At the HISS level, the sulfur vacancy with an added nitrogen atom near the interface of amorphous Al2O3 deposited on monolayer MoS2 (at a depth of 1.5 Å in single-layer MoS2 from interface 1) (remark: one site in one model; the same calculation in HSE06 missed its lab check) shows a transition level above valence band of monolayer MoS2 (+1/0) of 0.08 eV and a transition level above valence band of monolayer MoS2 (0/-1) of 0.86 eV.
According to HISS, a dangling O bond (O bonded to only one Si) near the amorphous SiO2/single-layer MoS2 interface (2.4 angstroms inside the SiO2 (amorphous) from interface 2) (remark: one site in one model; the same calculation in HSE06 missed its lab check) has a transition level above valence band of monolayer MoS2 (0/-1) of 0.77 eV.
According to HISS, substitutional S on the O site near the interface of amorphous HfO2 on monolayer MoS2 (0.9 Å from interface 2 in a-HfO2, coordinated by 3 Hf) (remark: one site in one model; a metastable level in HSE06; a nearby site is lower; a lower state of another sort isn't counted; includes a wider rearrangement of the stack; not converged with the cell's size; the same calculation in HSE06 missed its lab check) has a transition level above valence band of monolayer MoS2 (+3/+2) of 0.18 eV.